Calculations on cubic V₃Te (Pm3̄m, no. 221) with MS0 yield a volume of 15 Å³ per atom.
With DFT (PBEsol), we obtain for monoclinic CaTlInBr₃Cl (Cm, no. 8) a formation energy of -1.4 eV per atom.
Calculations on Sc3BrCl2I6 (Cm) with DD-r2SCANH yield a computed band gap of 4.7 eV.
Calculations on Cd2Zn2SSe3 (Amm2) with r2SCAN meta-GGA yield a formation energy of -0.8 eV per atom.
With DFT-LDA, we obtain for cubic Cd₃ZnSe₄ (P4̄3m, no. 215) (at 10 GPa) a birefringence (extraordinary less ordinary index) of 0.000.
Calculations on MgHf2In3 (P4/mmm) with OFR2 yield a volume of 21 Å³ per atom.
Calculations on cubic PtRu₃ (Pm3̄m, no. 221) with TPSS yield a volume of 14 Å³ per atom.
With DFT-LDA, we obtain for hexagonal Ca₂AgCuP₂ (P6̄m2, no. 187) a volume of 19 Å³ per atom.
Calculations on Co3CuAl2 (P4mm) (+1.5% biaxial strain in the (001) plane) with optB88-vdW yield a magnetic moment of 0.4 μB per atom.
Calculations on Nb6BiSb (Pm-3) with PET-OMAD-S (machine-learned potential) yield a transverse speed of sound in a polycrystal of 2.718 km/s and an elastic Debye temperature of 342.8 K.
With r2SCAN meta-GGA, we obtain for Cu7Ge (Fm-3m) an electron-phonon coupling constant λ of 0.207 and an electrons' mean free path at 300 K of 19.50 nm.
With rMS-RPBEl, we obtain for B2 NiMn (ε = +4.5% along [001], all other strain components zero) a density of states within about 0.2 eV of the Fermi level of 0.480 states/eV per atom, a mean Fermi velocity of 4.580 10⁵ m/s, a spin polarisation near the Fermi level of -26.53 %, a largest spin moment on one atom of 3.825 μB, an energy relative to the unstrained cell of 8.356 meV/atom and a uniaxial stress, positive in tension of 7.154 GPa.
Calculations on trigonal ZrNiCuAl (P3̄m1, no. 164) with HSEsol yield a computed band gap of 0.0 eV.
Calculations on AuO2F6 (P-1) (at 1 GPa) with vdW-DF-C09 yield a magnetic moment of 0.1 μB per atom.
Calculations on orthorhombic CsKMg₂SbAs (Imm2, no. 44) with DFT (PBEsol) yield a hole mass (harmonic mean over directions) of 0.530 m_e, a shear modulus (Hill average) of 12.77 GPa, a Young's modulus (Hill average) of 31.47 GPa, a highest zone-centre vibration of the computed cell of 290.8 cm⁻¹, an energy of mixing from CsKMg2Sb2 and CsKMg2As2 in the P4mm structure of 8.707 meV/atom and a Poisson's ratio (Hill average) of 0.232.
With DFT (PBEsol), we obtain for triclinic GaAsSSe₃ (P1, no. 1) (remark: doubtful) a hole mass (harmonic mean over directions) of 0.338 m_e.